- Al3BNP3 (space group Cm): mBEEF (remark: doubtful: it includes the strain energy of another functional's geometry) energy of formation -0.5 eV per atom
- monoclinic In3Ga3Se4Te2 (space group Cm, monoclinic): rVV10 energy of formation -0.4 eV per atom
- orthorhombic SrCaAgN (space group Cmcm, orthorhombic): PBEsol energy of formation -0.6 eV per atom
- monoclinic BaCaCu4O6 (space group P21/m, monoclinic): PBEsol+D3(BJ) (remark: doubtful: it includes the strain energy of another functional's geometry) energy of formation -1.3 eV per atom
- triclinic AlS2 (space group P-1, triclinic): LDA (remark: doubtful: it includes the strain energy of another functional's geometry) energy of formation -0.9 eV per atom
- CsInBr3 (space group R-3): SevenNet-l3i5 (machine-learned potential) energy of formation -1.3 eV per atom
- ZnTiF6 (space group P-31c): PBEsol energy of formation -3.0 eV per atom
- tetragonal Pt5Ag4 (space group I4/mmm, tetragonal): WC (remark: doubtful: it includes the strain energy of another functional's geometry) energy of formation 0.0 eV per atom
- trigonal Ba3FeNb2O9 (space group P-3m1, trigonal): r2SCAN energy of formation -3.0 eV per atom
- B5PBi2Sb2 (space group I-4m2): SCAN+rVV10 energy of formation 0.5 eV per atom
- tetragonal BaMnAs (space group P4/nmm, tetragonal): rev-vdW-DF2 energy of formation -0.6 eV per atom
- MgCu2F12 (space group P-4m2): SevenNet-l3i5+D3(BJ) (machine-learned potential) energy of formation -1.3 eV per atom
- trigonal IrAgCoCu (space group P3m1, trigonal): SevenNet-l3i5 (machine-learned potential) energy of formation 0.2 eV per atom
- Hf2TaVGe2 (space group Immm): MACE-MPA-0 (machine-learned potential) energy of formation -0.6 eV per atom
- rhombohedral CdIn4Sb4Se (space group R3m, rhombohedral): PBEsol energy of formation -0.2 eV per atom
- FePt2Mn (space group Pmmm): r2SCAN (remark: not the ground state) energy of formation -0.5 eV per atom